Task: estimate the PBEsol on r2SCAN+rVV10 geometries result for Nb on the Ti site at the 180° ferroelectric domain wall on the (100) plane in tetragonal BaTiO3 (a and b fixed to the SrTiO3 lattice, q = +1, defect site (0.5, 0.5, 0.5) in the paraelectric reference cell, 65 Å² of wall per defect, wall kept planar as it moves) (remark: not checked against measurements; uncorrected for its images' field, which can attract the wall).
Answer: barrier to the wall stepping through the defect in the more favorable direction 0.257 eV and activation energy for the domain wall to step through the defect (harder direction) 0.258 eV

Q: What does LDA on r2SCAN+rVV10 geometries give for Er substituting for Al at the 180° domain wall on (11-20) in wurtzite AlN (armchair inversion domain boundary, supercell charge 0, wall cross-section 107 Å² per defect, wall advancing without bending) (remark: not checked against measurements)?
A: The barrier to the wall stepping through the defect in the more favorable direction is 1.750 eV, the activation energy for the domain wall to step through the defect (harder direction) is 1.750 eV, the overall energy barrier for the domain wall to pass the defect, easier direction is 2.032 eV, the largest overall uphill energy for the domain wall to get past the defect, harder of the two directions is 2.033 eV and the domain-wall motion barrier without the defect, for the same wall area is 1.946 eV.

Q: What does r2SCAN on r2SCAN+rVV10 geometries give for a missing O atom at the (010) 180° domain wall of ferroelectric orthorhombic HfO2 (space group Pca2₁) (with the tetragonal pattern reversed and the polar layers in register, which is locally Pbca, at +1% biaxial strain across the polar axis, charge +2, defect at (0.25, 0.75, 0.25) of the non-polar parent's cell, 3-fold O site, one defect per 53 Å² of wall, wall moving with oxygen crossing the cation plane) (remark: not checked against measurements; uncorrected for its images' field, which can attract the wall)?
A: The barrier to the wall stepping through the defect in the more favorable direction is 1.014 eV, the activation energy for the domain wall to step through the defect (harder direction) is 1.082 eV, the overall energy barrier for the domain wall to pass the defect, easier direction is 1.226 eV and the largest overall uphill energy for the domain wall to get past the defect, harder of the two directions is 1.226 eV.

Q: What does HSE06 on r2SCAN+rVV10 geometries give for Y in place of Hf at the 180° domain wall on (010) in polar orthorhombic (Pca21) HfO2 (with the tetragonal pattern kept and the polar layers in register, at +1% biaxial strain across the polar axis, charge -1, defect at (0, 0, 0) of the non-polar parent's cell, one defect per 53 Å² of wall, wall moving with oxygen staying in its cation tetrahedron) (remark: not checked against measurements; uncorrected for its images' field, which can attract the wall)?
A: The barrier to the wall stepping through the defect in the more favorable direction is 0.163 eV, the activation energy for the domain wall to step through the defect (harder direction) is 0.235 eV, the overall energy barrier for the domain wall to pass the defect, easier direction is 0.373 eV and the largest overall uphill energy for the domain wall to get past the defect, harder of the two directions is 0.401 eV.

Q: What does HSE06 on r2SCAN+rVV10 geometries give for B in place of Zn at the 180° domain wall on (21-30) in wurtzite ZnO (an IDB* with a kink every 2½ cells, whose step moves those kinks, charge +1, one defect per 89 Å² of wall) (remark: not checked against measurements; uncorrected for its images' field, which can attract the wall)?
A: The barrier to the wall stepping through the defect in the more favorable direction is 0.397 eV, the activation energy for the domain wall to step through the defect (harder direction) is 0.410 eV, the overall energy barrier for the domain wall to pass the defect, easier direction is 0.703 eV and the largest overall uphill energy for the domain wall to get past the defect, harder of the two directions is 0.704 eV.